PBEsol+SOC run on Eu-Hg compound EuHg (Pm-3m, no. 221) finished: calculated E_gap = 0.00 eV
LDA run on ZrNiCuSi2 (zirconium nickel copper silicide) (I-4m2, no. 119), Nb substitutional on Zr, 1/5 substitution (remark: doubtful: it includes the strain energy of another functional's geometry) finished: substitution energy = 1.42 eV
MACE-MPA-0 (machine-learned potential) run on AlGa4AsSb4 (Imm2, no. 44), neutral antisite Al on the Sb sublattice (site 1 of 4), 30-atom supercell, elemental reference states finished: ΔE_f = 1.35 eV
HSE06 run on TiHf2SiC4 (P3m1, no. 156), (11-20)-oriented surface, 8.5 Å slab finished: surface energy per unit area = 1.61 J/m2
PBEsol+DMFT run on W-Rh-Al compound WRhAl2 (Cmmm, no. 65) finished: largest long-lived d-shell local moment in the paramagnetic state = 0.057 μB, largest instantaneous d-shell magnetic moment = 1.092 μB, quasiparticle mass enhancement = 1.028
MACE-MPA-0 (machine-learned potential) run on epsilon-tantalum nitride (P-62m, no. 189), Ce substitutional on Ta (3-fold site), 1/18 substitution finished: substitution energy = -0.79 eV
r2SCAN run on AlIn5P4Sb2 (P1, no. 1), Ge substitutional on P (site 2 of 4), 1/8 substitution finished: a-axis length = 4.267 Å, lattice parameter b = 7.438 Å, c lattice constant = 11.41 Å, doped-site bond distance d_avg, averaged over the 4 nearest neighbours = 2.574 Å, atomic volume change ΔΩ/Ω_0 = 0.881 %
r2SCAN run on Ca3La6BC2Sn3 (C2/m, no. 12) finished: DOS near E_F (about ±0.4 eV) = 0.435 states/eV per atom, energy of mixing ΔE_mix (reference states: CaLa2CSn and CaLa2BSn, both in space group P4/mmm) = 9.031 meV/atom